First-principles data

According to r²SCAN+rVV10, ordered BeGe0.5Si0.5P2 (No. 121) has a volume of 16.9 Å³ per atom.
According to r²SCAN+rVV10, GaSi3Sb (No. 9) has a magnetic moment per atom of 0.00 μB/atom.
When GdAlO3 (perovskite, Pnma) is measured, the density is 7.44 g/cm³ (from unit-cell volume). According to DFT-r2SCAN, gadolinium aluminum oxide (GdAlO3) (No. 206) has a mass density of 6.41 g/cm^3, an energy above the convex hull of competing phases of 74 meV atom⁻¹ and a cohesive energy per atom of 6.73 eV per atom.
According to DFT-r2SCAN, MoTa3CsSi8N16 (No. 25) has a mass density of 5.29 g/cm^3, an energy above the convex hull of competing phases of 21 meV atom⁻¹, a cohesive energy per atom of 6.18 eV per atom and a total density of states (TDOS) at EF of 0.11 per eV per atom.